Calculated properties

crystal	space group	method	remark	energy of mixing from ZrRh5 and ScRh5 in the Cmmm structure [meV/atom]
Zr-Sc-Rh compound ZrScRh₁₀	#12	TM	doubtful: it includes the strain energy of another functional's geometry	1.058